Computed values

| Formula | Case | Theory | Remark | Result |
|---|---|---|---|---|
| hydroxylated α-Al2O3(0001), with 15.3 bridging OH per nm² | C atom (bonded to H, 2 C and La; one of 15 alike) of intact adsorbed LaCp3, coverage 0.73 per nm² | PBEsol ΔSCF on r2SCAN+rVV10 geometries | its lab check passed, but had no case like this; less sure, as electrons probably drifted into a level that the hole pulls down | core-level C 1s binding energy (from the vacuum level of the adsorbate-free surface, calibrated to one measured line) 288.30 eV |
| a-Ta2O5 functionalized with OH at 4.7 groups/nm² | C atom (bonded to H and 2 C; one of 5 alike) of intact adsorbed aniline, adsorbed at a surface density of 0.79 × 10¹⁴ per cm² | r2SCAN ΔSCF on r2SCAN+rVV10 geometries | its lab check passed, but had no case like this; one small patch, and a learned potential made the glass; the surface is metastable, as it has a lower form | core-level C 1s binding energy (from the vacuum level of the adsorbate-free surface, calibrated to one measured line) 289.48 eV |
| α-cristobalite SiO2(101) slab with single (Q3) silanols at a coverage of 4.9 nm⁻² | C atom (in C7H9MgO3; bonded to H and 2 C; C-C 1.37 to 1.50 Å) of the adsorbed product of the step O-Mg(EtCp)* + O3 → O-Mg(EtCpO3)* (earlier: Mg(EtCp)2 binds at O-H and loses EtCp as EtCpH), adsorbed at a surface density of 0.61 × 10¹⁴ per cm² | r2SCAN ΔSCF on r2SCAN+rVV10 geometries | its lab check passed, but had no case like this; the product may have lower forms | core-level C 1s binding energy (from the vacuum level of the adsorbate-free surface, calibrated to one measured line) 288.97 eV |
| OH/H-terminated Si(100)-(2×1) (one of each per dimer, all OH on the same side of the dimer row) | C atom (in a molecule with no bond to the surface; bonded to N and 2 C; C-N 1.36 Å, C-C 1.39 to 1.41 Å) of intact adsorbed benzotriazole, adsorbed at a surface density of 0.85 × 10¹⁴ per cm² | HSE06 ΔSCF on r2SCAN+rVV10 geometries | its lab check passed, but had no case like this; the surface is metastable, as it has a lower form | core-level C 1s binding energy (from the vacuum level of the adsorbate-free surface, calibrated to one measured line) 291.32 eV |
| a-HfO2 with F coverage of 6.7 nm⁻² | C atom (bonded to O and Mo; one of 6 alike) of intact adsorbed Mo(CO)6, adsorbed at a surface density of 0.84 × 10¹⁴ per cm² | r2SCAN ΔSCF on r2SCAN+rVV10 geometries | its lab check passed, but had no case like this; one small patch, and a learned potential made the glass; the surface is metastable, as it has a lower form | core-level C 1s binding energy (from the vacuum level of the adsorbate-free surface, calibrated to one measured line) 293.38 eV |
| bare (110) face of RuAl | C atom (bonded to H and 2 C, and to Al and Ru of the surface; one of 2 alike) of intact adsorbed (benzene)(1,3-cyclohexadiene)ruthenium, adsorbed at a surface density of 1.00 × 10¹⁴ per cm² | PBEsol ΔSCF on r2SCAN+rVV10 geometries | its lab check passed, but had no case like this; partly dissociated, with a bond stretched by over 18%; at best metastable, as a reacted form is lower | core-level C 1s binding energy (from the Fermi level, calibrated to one measured line) 284.66 eV |
| adsorbate-free Cu (111) facet | C atom (bonded to H and 2 C; one of 2 alike) of intact adsorbed ScCp3, adsorbed at a surface density of 1.14 × 10¹⁴ per cm² | RPBE ΔSCF on r2SCAN+rVV10 geometries | its lab check passed, but had no case like this; partly dissociated, with a bond stretched by over 18% | core-level C 1s binding energy (from the Fermi level, calibrated to one measured line) 284.20 eV |
| adsorbate-free Pt (111) facet | C atom (bonded to 3 H and C) of intact adsorbed EtSH, adsorbed at a surface density of 0.94 × 10¹⁴ per cm² | PBEsol ΔSCF on r2SCAN+rVV10 geometries | its lab check passed, but had no case like this | core-level C 1s binding energy (from the Fermi level, calibrated to one measured line) 284.29 eV |